DFT results

r2SCAN on HSE06 geometries predicts that a vacancy of Si in HfSiO4 in I41/amd (charge +2, spin 2, about Cs symmetry, nucleus: O with 1 Si at 1.65 Å and 2 Hf at 2.15 to 2.25 Å, 2.59 Å from the atom with the most spin) (remark: a lower, rearranged state exists; the state is in doubt; in a test radical the isotropic part was over 25% off the all-electron value) has an isotropic hyperfine interaction with the oxygen-17 nucleus of -8.83 MHz and an A_dip(¹⁷O) (A∥ = A_iso + 2A_dip) of 5.27 MHz.